With r2SCAN, we obtain for InRhEr₄ (space group F4̄3m, No. 216) an absorption cross section per unit volume of a small sphere in water from 400 to 700 nm of 15 μm²/μm³ and an absorption cross section per unit volume of a small sphere in water from 700 to 1350 nm of 5.4 μm²/μm³. With r2SCAN+rVV10, we obtain for Rb3La2NpS6 (space group C2/m) a ΔHf of -2.10 eV atom⁻¹. With r2SCAN+rVV10, we obtain for Zr₄LaSe₈ (space group R3̄m, No. 166) a real part ε1 of the complex permittivity for 633 nm light of 12 and an imaginary part of the dielectric constant at a wavelength of 633 nm of 4.6. Calculations on PuRu2SiC (space group Cmcm) with r2SCAN yield a number of electrons in occupied 6d states per Pu atom of 2.4, a number of electrons in occupied 5f states per Pu atom of 5.2, an occupied Pu 5f band center relative to the Fermi level of -1.26 eV, a number of electrons in occupied 4d states per Ru atom of 7.2, an occupied Ru 4d band center relative to the Fermi level of -3.01 eV and a number of electrons in occupied 3p states per Si atom of 2.6. Calculations on SnAu₂Sr₅ (space group I4/mcm, No. 140) with r2SCAN yield a shear modulus μ of 14.1 GPa, a modulus of elasticity of 36.7 GPa, a Poisson ratio (ν) of 0.30, a ρ of 5.68 g/cm^3, a B of 30.0 GPa and a universal anisotropy index (5G_V/GR + KV/KR − 6) of 0.69. With r2SCAN, we obtain for AlSc₂ (space group I4/mmm, No. 139) a density of electronic states at εF of 0.94 per eV per atom. Calculations on Rb2ThS3 (space group C2/m) with r2SCAN+rVV10 yield an energy separation between the two highest valence bands of 0.13 eV. Calculations on AlCoCa₂O₅ (space group P1, No. 1) with r2SCAN+U yield a K/μ of 2.02, a longitudinal acoustic velocity of 7.72 km s⁻¹, a sound velocity vT (shear mode) of 4.22 km s⁻¹, an average speed of sound of 4.71 km s⁻¹, a θD of 616 K and a minimum lattice thermal conductivity of 1.7 W m-1 K-1. With r2SCAN+rVV10, we obtain for ordered CdTe₀.₅S₀.₅ (space group I4̄2d, No. 122) an electron DOS mass mde of 0.12 m0, a conduction-band effective DOS at 300 K of 1e+18 per cm³, an energy offset of the second conduction band from the first of 1.82 eV, an effective hole mass of 0.70 m0, an effective hole mass for density of states calculations of 0.77 m0 and an effective density of states for holes at T = 300 K of 1.7e+19 per cm³. Calculations on Pt₂NiBa₆ (space group C2/m, No. 12) with r2SCAN+rVV10 yield a distance between the nearest barium and nickel atoms of 3.07 Å and a distance between the nearest barium and platinum atoms of 3.10 Å. With r2SCAN+U, we obtain for BaGdCuO₅B (space group P4bm, No. 100) an energy above the convex hull of 0.0 meV/atom and a ρ of 6.69 g/cm^3. With r2SCAN, we obtain for Sn₆Rh₇Y₄ (space group Im3̄m, No. 229) a number of electrons in occupied 5p states per Sn atom of 2.8 and an occupied Sn 5p band center relative to the Fermi level of -2.98 eV.